Calculated properties

At the DFT-r2SCAN level, VRuRh (P3m1) shows an interband ε2 (3 eV) of 34 and an interband ε2 (5 eV) of 9.1. According to DFT-r2SCAN, BaGeSi (P-6m2, No. 187) has a nearest neighbours (Ge–Si) of 2.50 Å and a nearest neighbours (Ba–Ge) of 3.53 Å. According to r²SCAN+rVV10 shifted to the HSE06 gap, BiCu2InSe4 (bismuth copper indium selenide) (I-42m, No. 121) has a computed onset above band gap of 0.37 eV, an onset of direct absorption at 10 per μm of 1.90 eV, a direct absorption at 589 nm of 16 per μm and an efficiency of an ideal solar cell 0.5 μm thick by direct absorption of 21.2 %. According to DFT-r2SCAN, Cu4TeSeS2 (I-4, No. 82) has a nearest neighbours (Cu–S) of 2.23 Å, a nearest neighbours (Cu–Se) of 2.37 Å and a nearest neighbours (Cu–Te) of 2.54 Å. At the DFT-r2SCAN level, ThZrN2Te (P21/m) shows a quadrupole coupling size (Zr) of 52.8 MHz, a highest NQR line (Zr) of 15.0 MHz, a field gradient Vzz (Te) of -7.05 ×10²¹ V/m² and a field gradient's asymmetry (Te) of 0.52. According to DFT-r2SCAN, the 99Ru Mössbauer spectrum of Ta3Ru2Pt (Pmma) has an isomer shift against Ru metal (Ru) of 0.00 mm/s, a quadrupole coupling (Ru) of 0.23 mm/s, a field gradient Vzz (Ru) of 2.91 ×10²¹ V/m² and a field gradient's asymmetry (Ru) of 0.62. At the r²SCAN+rVV10 level, CdAtBr (P21/m, No. 11) shows a mean Bader charge (Cd) of 0.92 e, a mean Bader charge (At) of -0.35 e and a mean Bader charge (Br) of -0.57 e. According to r²SCAN+rVV10, ScTe2 (scandium telluride) (C2/m, No. 12) has a formation energy of -1.1 eV per atom.